Calculated properties

When a neutral thallium monovacancy (V_{Tl}) (6-fold site) in HgTl2CaF6 (No. 1) (supercell of 30 atoms) is calculated with vdW-DF2, the net magnetic moment of the simulation cell (spin only) is 1.002 μ_B and the maximum spin magnetic moment on a single atom is 0.402 μ_B.

When Rh substituting for Cu in delafossite YCuO2 (R-3m) (14.3% Rh) is calculated with GAM, the net magnetic moment of the simulation cell (spin only) is 2 μ_B.